Calculated properties

* monoclinic ZnY₆Se₅ in C2/m, #12, neutral Se vacancy (V_{Se}) (site 3 of 3), supercell of 36 atoms: DFT (PBEsol) DOS near E_F (about ±0.4 eV) 0.445 states/eV per atom
* monoclinic InNi₃Sc₄ in C2/m, #12: OFR2 DOS near E_F (about ±0.4 eV) 0.687 states/eV per atom
* rhombohedral Ge₂Si₃C₂ in R3m, #160, As at the Ge position (As_{Ge}) (site 1 of 4), on 1 of 12 sublattice sites: HSE06 hybrid DFT DOS near E_F (about ±0.4 eV) 0.107 states/eV per atom
* Si2C in I-4m2, As substituting for Si (next to 4 C), 1 in 20: PBEsol+SOC DOS near E_F (about ±0.4 eV) 0.220 states/eV per atom
* hcp Al in P63/mmc, Zn substituting for Al, 1 in 48: r2SCAN+SOC DOS near E_F (about ±0.4 eV) 0.393 states/eV per atom
* monoclinic Ga₃Rh₂Sr₂ in C2/m, #12, Cu at the Rh position (Cu_{Rh}), on 1 of 8 sublattice sites: HSEsol (remark: doubtful: the cells may differ in a second way, such as a distortion that only some of them made, so their differences needn't come from the stated change) DOS near E_F (about ±0.4 eV) 0.324 states/eV per atom
* rhombohedral Ni₂Se₃ in R3̄, #148: optB88-vdW DOS near E_F (about ±0.4 eV) 0.582 states/eV per atom
* orthorhombic RuWO₄ in Cmmm, #65, neutral O vacancy (V_{O}) (next to 2 Ru and 1 W), supercell of 24 atoms: r2SCAN meta-GGA DOS near E_F (about ±0.4 eV) 0.444 states/eV per atom
* rhombohedral Cr₄V₃ in R3̄, #148, Ti at the Cr position (Ti_{Cr}) (next to 8 Cr), on 1 of 16 sublattice sites: DFT (PBEsol) DOS near E_F (about ±0.4 eV) 0.998 states/eV per atom
* hexagonal ordered Sn₀.₅Ge₀.₂₅Si₀.₂₅ in P6₃mc, #186, Sb at the Sn position (Sb_{Sn}) (next to 1 Ge and 3 Sn), on 1 of 16 sublattice sites: v2-sregTM DOS near E_F (about ±0.4 eV) 0.251 states/eV per atom
* orthorhombic FeSc₃C₃ in Cmcm, #63, neutral Sc vacancy (V_{Sc}) (site 1 of 2), supercell of 28 atoms: HISS DOS near E_F (about ±0.4 eV) 0.169 states/eV per atom, spin polarization near the Fermi level 75.51 %, total magnetization of the cell 9 Bohr magnetons, largest atomic spin magnetic moment 1.942 Bohr magnetons
* orthorhombic Ni₂Cu₂RhTa in Imm2, #44: rev-vdW-DF2 DOS near E_F (about ±0.4 eV) 0.750 states/eV per atom, mixing energy relative to TaRhNi₄ and TaRhCu₄ in the F4̄3m structure 10.80 meV per atom